Simulation summary

Formula, Symmetry, System, Theory, Remark, Result
beta-gallium sesquioxide, -, "Sb_Ga defect, on the Ga site with 6 O neighbours at a mean 2.00 Å, net spin 1 μB at charge +1 and 0 μB at charge 0", DD-r2SCAN, "one charge is never the lowest (negative U); such barriers missed their lab check, and real ones can be far lower", "Marcus-theory energy barrier to electron capture, initial charge +1 0.01 eV"
β-Si3N4, P63/m, "O on N's site next to interstitial O, on the N site with 3 Si neighbours at a mean 1.73 Å, net spin 1 μB at charge 0 and 0 μB at charge -1", r2SCAN meta-GGA, "from an extrapolated curve; such barriers missed their lab check, and real ones can be far lower", "Marcus-theory energy barrier to electron capture, initial charge 0 1.71 eV; height of the crossing point above the initial-state minimum in the configuration coordinate diagram, hole capture at q = -1 0.06 eV; Marcus activation energy for hole capture by the defect in charge state -1 0.05 eV"
germanium-I, -, "nearest-neighbor In_Ge–Ga_Ge pair, net spin 0 μB at charge 0 and 1 μB at charge -1", HISS, "the pair isn't bound at some charges; such barriers missed their lab check, and real ones can be far lower", "Marcus-theory energy barrier to electron capture, initial charge 0 0.47 eV; Marcus activation energy for hole capture by the defect in charge state -1 0.00 eV"
zinc-blende SiGe, F-43m, "Au on Si's site, an ordered alloy, net spin 1 μB at charge 0 and 0 μB at charge -1", r2SCAN meta-GGA, "the spin is unsure; other motions may carry the capture; such barriers missed their lab check, and real ones can be far lower", Marcus activation energy for hole capture by the defect in charge state -1 0.38 eV
wurtzite gallium mononitride, -, "nearest-neighbor Fe_Ga–B_Ga pair, net spin 4 μB at charge +1 and 5 μB at charge 0", HISS, "may be a broken-symmetry spin state; other motions may carry the capture; the carrier changes its orbital on the way; from an extrapolated curve; such barriers missed their lab check, and real ones can be far lower", "Marcus-theory energy barrier to electron capture, initial charge +1 0.82 eV"
low quartz (silicon(IV) oxide), -, "nearest-neighbor V_O–F_O pair, net spin 1 μB at charge +2 and 0 μB at charge +1, in a metastable form at charge +1", HSE06 hybrid DFT, "one charge is never the lowest (negative U); the pair isn't bound at some charges; such barriers missed their lab check, and real ones can be far lower", "Marcus-theory energy barrier to electron capture, initial charge +2 1.87 eV; height of the crossing point above the initial-state minimum in the configuration coordinate diagram, hole capture at q = +1 0.15 eV; Marcus activation energy for hole capture by the defect in charge state +1 0.06 eV"
3C-SiC, F-43m, "Si on C's site, net spin 1 μB at charge +1 and 0 μB at charge 0", r2SCAN meta-GGA, "from an extrapolated curve; such barriers missed their lab check, and real ones can be far lower", "Marcus-theory energy barrier to electron capture, initial charge +1 2.28 eV; height of the crossing point above the initial-state minimum in the configuration coordinate diagram, hole capture at q = 0 0.01 eV; Marcus activation energy for hole capture by the defect in charge state 0 0.02 eV"
diamond cubic elemental silicon, -, "nearest-neighbor N_i–As_Si pair, net spin 0 μB at charge +2 and 1 μB at charge +1", HISS, "one charge is never the lowest (negative U); the pair isn't bound at some charges; other motions may carry the capture; such barriers missed their lab check, and real ones can be far lower", "Marcus-theory energy barrier to electron capture, initial charge +2 1.52 eV"
MgO, Fm-3m, "Pd on Mg's site, net spin 0 μB at charge +2 and 1 μB at charge +1", HSE06 hybrid DFT, "the carrier changes its orbital on the way; such barriers missed their lab check, and real ones can be far lower", "Marcus-theory energy barrier to electron capture, initial charge +2 1.87 eV; height of the crossing point above the initial-state minimum in the configuration coordinate diagram, hole capture at q = +1 0.02 eV; Marcus activation energy for hole capture by the defect in charge state +1 0.01 eV"
wurtzite aluminium nitride, -, "nearest-neighbor V_N–Ca_Al pair, net spin 1 μB at charge +1 and 0 μB at charge 0", HISS, "such barriers missed their lab check, and real ones can be far lower", "Marcus-theory energy barrier to electron capture, initial charge +1 1.69 eV; height of the crossing point above the initial-state minimum in the configuration coordinate diagram, hole capture at q = 0 0.26 eV; Marcus activation energy for hole capture by the defect in charge state 0 0.16 eV"
HfZrO4, Pc, "W on Hf's site next to interstitial H, net spin 2 μB at charge +1 and 1 μB at charge 0, in a metastable form at charge +1", r2SCAN meta-GGA, "a lower electronic state was found; one vibration describes it poorly; the host also self-traps holes; from an extrapolated curve; such barriers missed their lab check, and real ones can be far lower", Marcus activation energy for hole capture by the defect in charge state 0 0.00 eV
rutile tin(IV) oxide, -, "Cd_Sn defect, net spin 2 μB at charge 0 and 1 μB at charge -1", HISS, "such barriers missed their lab check, and real ones can be far lower", "Marcus-theory energy barrier to electron capture, initial charge 0 0.28 eV; Marcus activation energy for hole capture by the defect in charge state -1 0.03 eV"